Relaxed structures from a DFT study of the aqueous equilibrium [Co(C6H5N3)(H2O)5]²⁺ + C6H5N3 ⇌ [Co(C6H5N3)2(H2O)4]²⁺ + H2O; ligand, in any protonation state: benzotriazole

They can include metastable forms and fragments. Learned potentials proposed many of the starting structures.

A dissolved species (12 C, 1 Co, 18 H, 6 N and 4 O atoms, charge +2, quartet), relaxed in B3LYP-D4 in a continuum of water:
41
pbc="F F F"
Co 0.651 -0.85 1.981
C 1.017 -1.312 -2.289
C 0.473 -1.362 -3.583
C -0.91 -1.412 -3.655
C -1.727 -1.418 -2.49
C -1.187 -1.374 -1.215
C 0.217 -1.317 -1.128
N 1.071 -1.236 -0.053
N 2.3 -1.186 -0.479
N 2.29 -1.232 -1.802
H 1.105 -1.358 -4.472
H -1.392 -1.449 -4.634
H -2.812 -1.461 -2.611
H -1.812 -1.385 -0.324
C -1.745 2.229 0.126
C -1.958 3.228 -0.837
C -0.848 3.599 -1.579
C 0.43 3.008 -1.373
C 0.638 2.026 -0.418
C -0.483 1.636 0.339
N -0.646 0.693 1.327
N -1.889 0.683 1.715
N -2.557 1.588 1.017
H -2.94 3.678 -0.99
H -0.952 4.369 -2.347
H 1.268 3.343 -1.987
H 1.619 1.582 -0.256
O -1.095 -2.109 2.219
O 2.41 0.379 2.049
O 1.799 -2.549 2.557
O 0.347 -0.414 4.058
H -0.569 -0.201 4.302
H 2.744 -2.521 2.332
H -1.901 -1.572 2.12
H 2.994 0.187 2.801
H 3.172 -1.204 -2.315
H 1.76 -2.787 3.497
H -3.554 1.721 1.187
H 0.882 0.315 4.409
H 2.96 0.249 1.257
H -1.171 -2.802 1.543

A dissolved species (12 C, 1 Co, 16 H, 6 N and 3 O atoms, charge +2, quartet), relaxed in B3LYP-D4 in a continuum of water:
38
pbc="F F F"
Co -2.127 0.543 -0.103
C 0.751 -1.076 -2.792
C 2.031 -1.096 -3.369
C 2.898 -0.098 -2.95
C 2.515 0.886 -1.997
C 1.251 0.905 -1.43
C 0.364 -0.103 -1.85
N -0.933 -0.391 -1.492
N -1.344 -1.443 -2.141
N -0.359 -1.862 -2.918
H 2.321 -1.854 -4.098
H 3.908 -0.063 -3.362
H 3.244 1.646 -1.706
H 0.952 1.654 -0.696
C 0.84 0.398 2.944
C 1.969 -0.166 3.559
C 2.406 -1.37 3.03
C 1.748 -1.998 1.937
C 0.633 -1.44 1.333
C 0.185 -0.212 1.855
N -0.861 0.615 1.51
N -0.883 1.649 2.304
N 0.117 1.537 3.159
H 2.465 0.319 4.401
H 3.281 -1.857 3.466
H 2.135 -2.95 1.568
H 0.123 -1.929 0.503
O -2.107 2.361 -1.059
O -3.539 -0.939 -0.168
O -3.579 1.487 1.241
H -0.499 -2.683 -3.509
H 0.261 2.263 3.863
H -2.769 3.037 -0.84
H -1.986 2.387 -2.022
H -3.58 -1.495 -0.966
H -4.453 -0.776 0.117
H -3.127 2.077 1.869
H -4.25 2.039 0.808

A dissolved species (12 C, 1 Co, 18 H, 6 N and 4 O atoms, charge +2, quartet), relaxed in B3LYP-D4 in a continuum of water:
41
pbc="F F F"
Co 0.615 -0.847 1.961
C 1.035 -1.376 -2.294
C 0.503 -1.402 -3.594
C -0.88 -1.364 -3.682
C -1.71 -1.31 -2.528
C -1.183 -1.29 -1.247
C 0.221 -1.321 -1.143
N 1.065 -1.285 -0.058
N 2.299 -1.316 -0.466
N 2.304 -1.374 -1.79
H 1.144 -1.444 -4.475
H -1.351 -1.378 -4.667
H -2.793 -1.286 -2.662
H -1.818 -1.255 -0.362
C -1.695 2.319 0.179
C -1.904 3.309 -0.795
C -0.81 3.616 -1.589
C 0.447 2.971 -1.422
C 0.652 1.999 -0.457
C -0.453 1.674 0.353
N -0.618 0.758 1.367
N -1.843 0.81 1.805
N -2.497 1.731 1.115
H -2.871 3.8 -0.916
H -0.911 4.376 -2.366
H 1.274 3.257 -2.076
H 1.617 1.513 -0.326
O -1.097 -2.115 2.183
O 2.382 0.378 1.987
O 1.738 -2.586 2.528
O 0.384 -0.399 4.044
H -0.274 -0.949 4.5
H 1.776 -2.759 3.482
H -1.928 -1.61 2.201
H 2.812 0.455 2.854
H 3.192 -1.407 -2.291
H 2.659 -2.615 2.223
H -3.48 1.914 1.322
H 0.135 0.518 4.246
H 3.071 0.058 1.379
H -1.21 -2.77 1.476

A dissolved species (12 C, 1 Co, 18 H, 6 N and 4 O atoms, charge +2, quartet), relaxed in B3LYP-D4 in a continuum of water:
41
pbc="F F F"
Co 1.577 -1.481 0.216
C -0.801 0.509 -2.775
C -1.452 1.643 -3.288
C -1.169 2.841 -2.65
C -0.271 2.918 -1.55
C 0.373 1.798 -1.05
C 0.089 0.573 -1.684
N 0.511 -0.712 -1.435
N -0.045 -1.525 -2.286
N -0.826 -0.819 -3.092
H -2.138 1.578 -4.132
H -1.649 3.758 -3.001
H -0.087 3.891 -1.09
H 1.064 1.859 -0.21
C -0.905 1.131 2.558
C -2.12 1.788 2.815
C -3.204 1.37 2.059
C -3.093 0.336 1.09
C -1.895 -0.313 0.842
C -0.783 0.106 1.598
N 0.539 -0.281 1.594
N 1.2 0.419 2.47
N 0.361 1.26 3.054
H -2.197 2.58 3.561
H -4.175 1.846 2.211
H -3.983 0.048 0.526
H -1.814 -1.109 0.103
O 3.149 -0.05 0.103
O 0.092 -3.036 0.352
O 2.627 -2.516 1.776
O 2.737 -2.632 -1.194
H -1.347 -1.293 -3.83
H 0.705 1.896 3.774
H 3.581 0.184 0.94
H 3.865 -0.278 -0.511
H -0.23 -3.361 -0.505
H 0.372 -3.825 0.844
H 2.28 -2.4 2.675
H 3.574 -2.309 1.839
H 2.229 -3.042 -1.913
H 3.261 -3.352 -0.806

A dissolved species with 12 outer waters (12 C, 1 Co, 42 H, 6 N and 16 O atoms, charge +2, quartet), relaxed in B3LYP-D4 in a continuum of water:
77
pbc="F F F"
Co 0.379 -0.484 -0.168
C -2.412 1.088 -3.084
C -3.206 2.142 -3.568
C -2.967 3.388 -3.011
C -1.969 3.588 -2.016
C -1.182 2.551 -1.546
C -1.422 1.275 -2.096
N -0.874 0.04 -1.837
N -1.456 -0.843 -2.597
N -2.369 -0.248 -3.348
H -3.968 1.981 -4.331
H -3.557 4.244 -3.343
H -1.823 4.594 -1.616
H -0.415 2.71 -0.791
C -2.428 2.048 1.961
C -3.708 2.591 2.162
C -4.746 1.96 1.494
C -4.528 0.826 0.663
C -3.267 0.287 0.471
C -2.201 0.924 1.137
N -0.845 0.693 1.135
N -0.272 1.576 1.895
N -1.183 2.39 2.4
H -3.868 3.461 2.8
H -5.763 2.34 1.608
H -5.386 0.369 0.165
H -3.104 -0.583 -0.161
O 1.706 1.134 -0.611
O -0.896 -2.134 0.319
O 1.661 -0.983 1.428
O 1.54 -1.841 -1.423
H -2.936 -0.811 -4.023
H -0.836 3.179 2.974
H 2.005 1.647 0.171
H 2.542 0.917 -1.092
H -0.842 -2.874 -0.315
H -0.725 -2.504 1.22
H 1.434 -0.758 2.355
H 2.607 -0.77 1.276
H 0.921 -2.535 -1.753
H 2.225 -2.342 -0.908
O 4.368 0.917 2.85
H 4.121 0.429 3.65
H 4.415 0.236 2.14
O 0.62 4.273 3.469
H 1.384 3.838 3.038
H 0.843 4.29 4.412
O 1.903 -4.47 1.971
H 2.427 -4.682 2.758
H 1.133 -3.954 2.309
O -0.305 -3.013 2.825
H -0.977 -3.47 3.353
H -0.036 -2.222 3.347
O 2.345 2.512 1.825
H 3.042 1.958 2.251
H 1.494 2.052 2.004
O -3.902 -1.692 -5.139
H -4.387 -2.43 -4.737
H -3.389 -2.097 -5.856
O 0.71 -0.718 3.997
H 1.269 -0.822 4.783
H 0.148 0.051 4.18
O 4.35 -0.792 0.675
H 4.332 -0.323 -0.19
H 4.171 -1.735 0.46
O -0.547 -3.449 -2.134
H -1.008 -2.661 -2.505
H -0.628 -4.16 -2.788
O 3.358 -3.272 0.014
H 2.85 -3.72 0.742
H 3.825 -3.976 -0.461
O 4.094 0.526 -1.772
H 3.81 0.01 -2.57
H 4.65 1.252 -2.092
O 2.939 -1.041 -3.65
H 2.351 -1.344 -2.915
H 2.364 -0.533 -4.243
